Calculated properties

Formula	Symmetry	Case	Theory	Remark	Result
SnVW₂S₈	Cm	Mo replacing W (site 1 of 2), 1 in 4	r2SCAN+rVV10	-	density of states within about 0.4 eV of the Fermi level 0.429 states/eV per atom
Ni₃Mg₂Si Laves phase	-	-	DFT (LDA)	-	density of states within about 0.4 eV of the Fermi level 0.429 states/eV per atom
pyrite-type IrO₂	-	-	r2SCAN+SOC	-	density of states within about 0.4 eV of the Fermi level 0.585 states/eV per atom
L12 InPt₃	Pm3̄m	Pb replacing In, 12.5% Pb	rev-vdW-DF2	-	density of states within about 0.4 eV of the Fermi level 0.667 states/eV per atom
Al₂Ti	P6₃/mmc	Mn replacing Ti, 1 in 12	DFT-r2SCAN	-	density of states within about 0.4 eV of the Fermi level 0.413 states/eV per atom; spin polarisation near the Fermi level 3.20 %; net spin moment of the cell 2.114 μB; largest spin moment on one atom 3.847 μB
V₂Ta₄C₃	P3m1	Nb replacing Ta (site 3 of 4), 1 in 16	r2SCAN+rVV10	-	density of states within about 0.4 eV of the Fermi level 0.367 states/eV per atom
BiPtRaO₆	P312	-	N12	-	density of states within about 0.4 eV of the Fermi level 0.657 states/eV per atom
MoW₂TaAs₆	Cm	neutral missing W atom (6-fold site), 30-atom cell	MS-PBEl	-	density of states within about 0.4 eV of the Fermi level 0.407 states/eV per atom
Au5Cu3Sn8	P-3m1	-	HISS	-	density of states within about 0.4 eV of the Fermi level 0.286 states/eV per atom
Al₃CuNi₃Pt	P4mm	Ag replacing Pt, 1 in 4	rev-vdW-DF2	-	density of states within about 0.4 eV of the Fermi level 0.408 states/eV per atom
Pd₉Y₂La	P4/mmm	Ni replacing Pd (site 2 of 4), 1 in 18	r2SCAN+rVV10	-	density of states within about 0.4 eV of the Fermi level 0.356 states/eV per atom; spin polarisation near the Fermi level -20.79 %
Rh₂LaB₂N	I4/mmm	neutral B-on-Rh antisite defect, 30-atom cell	r2SCAN+SOC	-	density of states within about 0.4 eV of the Fermi level 0.238 states/eV per atom
ordered Si₀.₅Ge₀.₂₅Sn₀.₂₅	Imm2	neutral missing Ge atom, 32-atom cell	DFT-r2SCAN	-	density of states within about 0.4 eV of the Fermi level 0.191 states/eV per atom
SrCaAg2	P4/mmm	Sc substituting for Sr, 1 in 8	DFT-PBEsol	-	density of states within about 0.4 eV of the Fermi level 0.672 states/eV per atom
Ni3Au5	Cmmm	Pd substituting for Au (site 1 of 3), 1 in 20	DFT-PBEsol	-	density of states within about 0.4 eV of the Fermi level 1.387 states/eV per atom; spin polarisation near the Fermi level -21.68 %; net spin moment of the cell 2.53 μB; largest spin moment on one atom 0.243 μB
RuSrSi₃	I4mm	Al replacing Si (4-fold site), 1 in 27	DFT-r2SCAN	-	density of states within about 0.4 eV of the Fermi level 0.476 states/eV per atom
HfPo	P6₃/mmc	(112̄0) face, 5.6 Å film	DFT-PBEsol	-	density of states within about 0.4 eV of the Fermi level 0.726 states/eV per atom
Ga₃Cu₁₁	Pm	-	DFT-PBEsol	-	density of states within about 0.4 eV of the Fermi level 0.298 states/eV per atom
Mo₂NbSSe₅	Cm	-	GFN1-xTB (tight binding)	-	density of states within about 0.4 eV of the Fermi level 0.617 states/eV per atom
corundum-type V2O3	R-3c	Sn substituting for V, 1 in 16	DFT-PBEsol	doubtful: the cells may be in different spin or electronic states, so their differences needn't come from the stated change	density of states within about 0.4 eV of the Fermi level 0.667 states/eV per atom; spin polarisation near the Fermi level 29.46 %; net spin moment of the cell 8.983 μB; largest spin moment on one atom 1.155 μB
Mg2AgGeTe4	I-42m	Ga substituting for Ge, 1 in 5	DFT-r2SCAN	-	density of states within about 0.4 eV of the Fermi level 0.250 states/eV per atom
Pd₂BaP₄	I4/mmm	O replacing P, 1 in 16	r2SCAN+D3(BJ)	-	density of states within about 0.4 eV of the Fermi level 0.235 states/eV per atom
ZnAg₂GeTe₄	I4̄2m	-	rev-vdW-DF2	-	density of states within about 0.4 eV of the Fermi level 0.228 states/eV per atom
Ir₅La₂B₄	Fmmm	Ag replacing Ir (site 2 of 3), 1 in 15	DFT-r2SCAN	-	density of states within about 0.4 eV of the Fermi level 0.334 states/eV per atom
Zr₂MgAs₂	P4/mbm	Sc replacing Zr, 1 in 12	r2SCAN+SOC	-	density of states within about 0.4 eV of the Fermi level 0.440 states/eV per atom
CuNi₃Ca₂Si₂	P3m1	neutral missing Si atom (next to 3 Cu and 3 Ni), 32-atom cell	DFT-PBEsol	-	density of states within about 0.4 eV of the Fermi level 0.543 states/eV per atom
Sn₃Yb₅	I4/mcm	neutral C interstitial defect, 32-atom cell	DFT-r2SCAN	doubtful	density of states within about 0.4 eV of the Fermi level 8.114 states/eV per atom
Mg4Pd2Sn5	P2/m	-	MS1	-	density of states within about 0.4 eV of the Fermi level 0.381 states/eV per atom
Sn₃Ti₅	P6₃/mcm	Bi replacing Ti (8-fold site), 1 in 20	TM	-	density of states within about 0.4 eV of the Fermi level 0.933 states/eV per atom
PtW	Amm2	-	r2SCAN+SOC	-	density of states within about 0.4 eV of the Fermi level 0.553 states/eV per atom
rock-salt CdSe	-	Te replacing Cd, 1 in 16	OFR2	-	density of states within about 0.4 eV of the Fermi level 0.152 states/eV per atom
Al₁₁Sr₃	Immm	neutral missing Al atom (5-fold site), 42-atom cell	DFT-PBEsol	-	density of states within about 0.4 eV of the Fermi level 0.407 states/eV per atom